formula & space group & system & theory & remark & result \\
\hline
Cs$_3$RbC$_4$O$_4$ & Amm2, #38 & - & DFT (r2SCAN) & doubtful & hole effective mass (harmonic mean over directions) 3.053 m0 \\
Ba$_2$Bi$_2$S$_5$ & C2/m, #12 & - & DFT (r2SCAN) & - & hole effective mass (harmonic mean over directions) 0.370 m0 \\
Ba$_3$Bi$_2$S$_8$ & P-3m1, #164 & - & DFT (r2SCAN) & - & hole effective mass (harmonic mean over directions) 1.175 m0 \\
CdBe2HgTe4 & I-42m & - & hybrid DFT (HSE06) & - & hole effective mass (harmonic mean over directions) 0.242 m0; mixing enthalpy with respect to I-42m CdHg$_3$Te$_4$ and I-42m CdBe$_3$Te$_4$ 33.03 meV per atom \\
Hf$_4$S$_7$Se & Cm, #8 & ultrathin sheet, 2 monolayers & rVV10 & - & hole effective mass (harmonic mean over directions) 0.248 m0 \\
Mg2Hg2SeTe3 & Pm & - & DFT (r2SCAN) & - & hole effective mass (harmonic mean over directions) 0.335 m0; isotropic shear modulus μ (Hill approximation) 13.59 GPa; Hill Young's modulus E$_H$ 36.66 GPa; ν$_H$ 0.349; aggregate compressional wave velocity V$_P$ 3.190 km/s; transverse elastic wave velocity in the polycrystal 1.536 km/s \\
BaCaPb & P4/nmm, #129 & - & r2SCAN+rVV10 & - & hole effective mass (harmonic mean over directions) 0.310 m0 \\
InAl2As2Sb & I-4m2 & - & DFT-PBEsol & - & hole effective mass (harmonic mean over directions) 0.130 m0; isotropic shear modulus μ (Hill approximation) 31.26 GPa; Hill Young's modulus E$_H$ 79.84 GPa; elastic tensor component C$_{11}$ 108.1 GPa; elastic tensor component C$_{12}$ 25.84 GPa \\
Ag2PbBr4 & C2/m & - & DFT (LDA) & - & hole effective mass (harmonic mean over directions) 1.720 m0 \\
Rb$_2$Li$_4$Br$_5$Cl & C2, #5 & - & MS1 & - & hole effective mass (harmonic mean over directions) 1.151 m0 \\
Ta3NbN4O4 & C2 & - & OFR2 & - & hole effective mass (harmonic mean over directions) 0.529 m0; mixing enthalpy with respect to I41md TaNO and I41md NbNO 0.153 meV per atom \\
RbKCa$_2$Sb$_2$ & P4mm, #99 & - & AK13 & doubtful & hole effective mass (harmonic mean over directions) 4.679 m0 \\
Na$_2$CdSiSe$_4$ & I-42m, #121 & - & TASK & - & hole effective mass (harmonic mean over directions) 1.069 m0 \\
BeZnCd$_8$S$_4$Te$_6$ & Pm, #6 & - & DFT (r2SCAN) & - & hole effective mass (harmonic mean over directions) 0.285 m0; mixing enthalpy with respect to R3m BeCd$_4$S$_2$Te$_3$ and R3m ZnCd$_4$S$_2$Te$_3$ -1.216 meV per atom \\
Al$_5$P$_3$As$_2$ & Cm, #8 & - & PBEsol+D3(BJ) & - & hole effective mass (harmonic mean over directions) 0.337 m0 \\
TlGeSbBr$_6$ & P312, #149 & - & DFT-PBEsol & - & hole effective mass (harmonic mean over directions) 0.479 m0; isotropic shear modulus μ (Hill approximation) 5.00 GPa; Hill Young's modulus E$_H$ 13.55 GPa; elastic tensor component C$_{11}$ 28.16 GPa; elastic tensor component C$_{12}$ 17.74 GPa \\